Simulation summary

Compound, Symmetry, System, Functional, μ(Mg) in the lowest-energy state [Bohr magnetons], Relaxation volume Ω_rel of the lowest-energy state [Å³], Shortest Mg–B interatomic distance in the most stable configuration [Å], Shortest Mg–Zr interatomic distance in the most stable configuration [Å]
hexagonal zirconium diboride (ZrB2), P6/mmm, interstitial Mg diffusion, r2SCAN meta-GGA, 0, 26.1, 2.08, 2.64